structurally amorphous Sc₂Al, generated by the melt-quench method, ionic motion neglected; LDA + Kubo-Greenwood on PBEsol geometries (remark: the same calculation in r2SCAN missed its lab check on glasses; a learned potential made the glass); residual resistivity 196 micro-ohm cm